Simulation summary

| Crystal | Symmetry | Functional | Remark | Energy of mixing ΔE_mix (reference states: InGa2P2Sb and AlGa2P2Sb, both in space group Cm) [meV/atom] |
|---|---|---|---|---|
| AlInGa4P4Sb2 | No. 1 | optB86b-vdW | doubtful: it includes the strain energy of another functional's geometry | 2.022 |